Q: What does r2SCAN on r2SCAN+rVV10 geometries give for the adsorbed product of the step WF6 → WF5* + F* on clean (-111)-oriented monoclinic HfO2 surface (at a coverage of 0.76/nm²) (remark: the product may have lower forms)?
A: The ΔE_vac (adsorbate-covered minus adsorbate-free surface) is 0.75 eV.

Q: What does HSE06-D3(BJ)//r2SCAN+rVV10 give for the etch step *AlBr + HBr(g) → *AlBr-Br + H (on 1 Br) (HBr splitting its H-Br bond; once the site has reacted with 1 HBr) on amorphous-phase Al2O3 with a clean, unfunctionalized surface (before the step the site Al has bonds of 1.71, 1.79 and 1.82 (to O) and 2.27 Å (to Br), 1.11 nm² slab cell) (remark: not checked against measurements; a lower path may exist; one patch of a glass that a learned potential made)?
A: The activation energy from the adsorbed state is 0.89 eV and the ΔE‡ measured from the separated reactants is 0.26 eV.

Q: What does RPBE give for Al3Sc [Pm-3m] (L12 structure, in compression along [100], other stresses relaxed)?
A: The true stress in compression at 10.8% strain is 16.3 GPa, the true stress in compression at 11.4% strain is 16.5 GPa, the true stress in compression at 11.7% strain is 16.3 GPa, the true stress in compression at 12% strain is 15.5 GPa and the true stress in compression at 14% strain is 10.4 GPa.

Q: What does PBE0-D3(BJ) on r2SCAN+rVV10 geometries give for the reaction Si-O + HCl → Si-Cl + H-O of one molecule with one Si-O bond in vitreous Si4O5N2 (attack at the Si of one SiO2N2 unit, 1.61 Å bond taken as typical, leaving O shared by 2 Si with a bridging angle of 167°) (remark: barely checked against measurements; a learned potential made the glass; probably about 0.2 eV too low, to judge by coupled cluster on molecules; the highest of 2 saddles; a higher saddle may lie on the way)?
A: The ΔE‡ (relative to the separated gas molecule and glass) is 1.49 eV and the energy barrier relative to the most stable pre-reaction complex at the bond is 1.02 eV.

Task: estimate the DFT (PBEsol) result for the band of the O-H stretch of hydrogen-bonded OH bonded to Hf and Si (one mode per cell) at the reacting site before the step O-HfBr3* + H2O → O-HfBr2(OH)* + HBr (earlier: HfBr4 binds at O-H and loses Br as HBr) on (101) surface of α-cristobalite SiO2 with 4.9 Q³ silanols/nm² (1.6 nm² supercell) (remark: not checked against measurements).
Answer: infrared intensity per cell for polarization perpendicular to the surface 2.6 km/mol

Task: estimate the transition-state theory on rev-vdW-DF2//r2SCAN+rVV10 result for the etch step (*Ge)2(*GeH)Ge• + CH3F(g) → (*Ge)2(*GeH)GeF + CH3(g) (the dangling bond taking F from CH3F) on Ge(100)-(2×1), with one H on each dimer atom (1.28 nm² cell) (remark: r2SCAN+rVV10 missed its lab check on barriers; semilocal DFT tends to lower or remove radicals' barriers).
Answer: log base 10 of the number of barrier crossings per second per open site from the gas at 25 °C and 1 Torr -7.5, log base 10 of the number of barrier crossings per second per open site from the gas at 250 °C and 1 Torr -2.4, log base 10 of the number of barrier crossings per second per open site from the gas at 600 °C and 1 Torr 0.5, log10 of the rate constant in s⁻¹ for passage from the adsorbed state through the TS at 25 °C -1.2 and log10 of the rate constant in s⁻¹ for passage from the adsorbed state through the TS at 250 °C 4.9

Task: estimate the r2SCAN+rVV10//rev-vdW-DF2 result for the reaction N2* → 2 N* on Al/Cu-terminated η2-CuAl(001) (axes b < c < a) (remark: the same calculation in rev-vdW-DF2 missed its lab check).
Answer: activation barrier relative to the adsorbed reactant 1.72 eV and TS energy vs. gas-phase reactant 1.49 eV

Task: estimate the HSE06-D3(BJ)//r2SCAN+rVV10 result for the reaction OH* + EtOH → OEt* + H2O (surface group's replacement) on hydroxylated anatase TiO2(001), with 4.7 terminal OH per nm² (1.28 nm² cell) (remark: not checked against measurements).
Answer: activation energy from the adsorbed state 0.57 eV, apparent barrier referenced to separated reactants -0.27 eV, reverse activation barrier measured from the adsorbed final state 0.19 eV and E_a,overall incl. desorption (largest energy increase from any state to a later one) 0.59 eV